First-principles data

| Crystal | Symmetry | Case | Method | Surface formation energy [J/m2] |
|---|---|---|---|---|
| Zr3Nb2N5 | No. 12 | (100) face, 9.2 Å film | r2SCAN meta-GGA | 2.5 |